1. tetragonal BaTiN2 (#129): DFT-r2SCAN (remark: doubtful) m_e* 0.31 m_e
2. tetragonal MgCdHg2Te4 (#111): DFT-PBEsol (remark: doubtful: the gap is so narrow that the bands may be inverted) m_e* 0.03 m_e
3. tetragonal CsRbCa2Bi2 (#99): DFT-PBEsol m_e* 0.16 m_e
4. monoclinic BaAu2SnS2Se2 (#5): DFT-r2SCAN m_e* 0.40 m_e